Ce₂CrN₃ [Immm] | r²SCAN | net moment 0.0 μB per atom
Cd4MnS5 [R3m] | HSE | computed band gap 2.3 eV
Y₂RuIn₈ [P4/mmm] | r²SCAN | absorption of a small sphere in water (400 to 700 nm) 13 μm²/μm³ | absorption of a small sphere in water (700 to 1350 nm) 4.0 μm²/μm³
KRh₂SbP [I4mm] | r²SCAN | permittivity at 633 nm (ε1) 10 | permittivity at 633 nm (ε2) 8.2
CaFeP₄O₁₂ [C2/c] | r2SCAN+U | mean Bader charge (Ca) 1.68 e | mean Bader charge (Fe) 1.58 e | mean Bader charge (P) 3.89 e | mean Bader charge (O) -1.57 e
MgBeSe2 [Cm] | r²SCAN | mean electron mass 0.45 electron masses
Ruddlesden–Popper K₃Cd₂F₇ [I4/mmm] | r²SCAN | mean Bader basin volume (K) 20.9 Å³ | mean Bader basin volume (Cd) 13.5 Å³ | mean Bader basin volume (F) 16.8 Å³
Zr₂Se₂S [Immm] | r²SCAN | states at the Fermi level 0.43 per eV per atom
Mg₂Zn₃Ga [Cm] | r²SCAN | wavelength (dip in reflectance) 660 nm | reflectance (dip in reflectance) 64 %
V₃SnN [Cmcm] | r²SCAN | mean Bader charge (V) 0.94 e | mean Bader charge (Sn) -1.01 e | mean Bader charge (N) -1.82 e
Fr₃PaF₈ [I4/mmm] | r2SCAN shifted to the HSE06 gap | onset of direct absorption at 1 per μm 6.74 eV | computed onset above band gap 0.02 eV | onset of direct absorption at 10 per μm 6.93 eV | direct absorption at 589 nm 0.00 per μm | efficiency of an ideal solar cell 0.5 μm thick by direct absorption 0.0 %
Ba₂PtO₄ [I4₁/acd] | HSE | computed band gap 1.1 eV